Simulation summary

| formula | space group | system | functional | electron affinity [eV] |
|---|---|---|---|---|
| LaBrI2 | - | sheet | r²SCAN | 3.68 |
| In3PAs2 (100) surface | Imm2, no. 44 | thickness t = 8.5 Å | LAK | 3.84 |
| MgCd2HgTe4 | - | (11-20) film, thickness ≈ 9 Å | LDA | 4.21 |
| TiRhAs | - | (110) film, thickness ≈ 8 Å, indices referred to the ordered cell, P substituted for the outermost As | r²SCAN | 3.85 |
| CaBiO2I (100) surface | I4mm, no. 107 | thickness t = 6.0 Å | r²SCAN | 3.36 |
| CdCN2 (11-20) surface | R-3m, no. 166 | thickness t = 5.3 Å | sX-LDA | 2.82 |
| YFBr2 | Immm, no. 71 | sheet, 2-layer | r²SCAN+D3(BJ) | 3.63 |
| LaHS2 (010) surface | P2_1/m, no. 11 | thickness t = 13.2 Å | PBEsol | 2.90 |